r2SCAN+rVV10 predicts that a surface Si atom (bonded to 4 O, and to N of the adsorbate; 1.5 Å below the adsorbate-free surface's top heavy atom) beside intact adsorbed aniline on dehydrated amorphous SiO2 surface exposing strained silicon atoms and bearing 1.4 free OH groups per square nanometer (θ = 0.69 nm⁻²) (remark: one small patch, and a learned potential made the glass; the surface is metastable, as it has a lower form) has a d_min(Si–O) of 1.68 Å, a longest Si–O bond length of 1.74 Å and a bond length between surface Si and adsorbate N of 1.92 Å.